First-principles data

With r2SCAN+rVV10, we obtain for a freestanding HfO2 membrane with (011) faces and 8 cation layers, derived from the monoclinic P21/c polymorph (37 Å² surface cell, 1 O swapped for NH on each of the top and bottom faces) (remark: not checked against measurements; sensitive to the arrangement of H) a magnitude of the vacuum potential step across the slab of 0.01 eV and a ΔIP vs. bare film (bulk VBM reference, mean of both surfaces) of 0.04 eV.